Simulation summary

InLa₂Ge (0 1 0) surface (Amm2, No. 38), 13.9 Å film / DFT-LDA (remark: doubtful: it includes the strain energy of another functional's geometry) / surface formation energy: 1.2 J/m^2